Nb5Ru3 [P4/mmm]
functional: DFT (PBEsol)
density of states within about 0.2 eV of the Fermi level: 1.176 states/eV per atom